Calculated properties

monoclinic Hf2 Mo1 Se8 Zr1 (space group C2/m) | rev-vdW-DF2 | formation energy -1.1 eV/atom
monoclinic Cs2 F1 N2 (space group C2/m) | PBEsol | formation energy -1.2 eV/atom